Calculated properties

rev-vdW-DF2 predicts that Ti(N(CH3)2)Cl adsorbed on N/Ti-terminated TiN(100) has a titanium–chlorine bond length in the adsorbate of 2.32 Å.